Task: estimate the harmonic transition-state theory on RPBE//rev-vdW-DF2 result for the reaction RuCp(CO)* → Ru(Cp)* + CO* on Ru(10-11).
Answer: log10 of the forward rate constant in s⁻¹ (200 °C) 10.0, log10 of the forward rate constant in s⁻¹ (300 °C) 10.6, log10 of the forward rate constant in s⁻¹ (400 °C) 11.0 and log10 of the backward rate constant in s⁻¹ (300 °C, per site at unit coverages) 7.9

Task: estimate the harmonic transition-state theory on r²SCAN+rVV10//rev-vdW-DF2 result for Mo(C2H5)Br3(a) → MoBr3(a) + C2H5(a) on the molybdenum (110) surface (remark: the same calculation in rev-vdW-DF2 missed its lab check on barriers; a lower path, on which other bonds change too, may exist; no saddle was found on the path; a reactant or product has no intact minimum; further bonds break past the saddle).
Answer: log10 of the forward rate constant in s⁻¹ (200 °C) 8.5, log10 of the forward rate constant in s⁻¹ (300 °C) 9.4 and log10 of the forward rate constant in s⁻¹ (400 °C) 10.1

Task: estimate the harmonic transition-state theory on RPBE//rev-vdW-DF2 result for the reaction Rh(acac)(cod)* + O* → Rh(CH3C(O)CHC(CH2)O)(cod)* + OH* on Rh(211) (acac: acetylacetonate, cod: 1,5-cyclooctadiene).
Answer: log10 of the forward rate constant in s⁻¹ (200 °C, per site at unit coverages) 2.3, log10 of the forward rate constant in s⁻¹ (300 °C, per site at unit coverages) 4.1, log10 of the forward rate constant in s⁻¹ (400 °C, per site at unit coverages) 5.4 and log10 of the backward rate constant in s⁻¹ (300 °C, per site at unit coverages) -2.5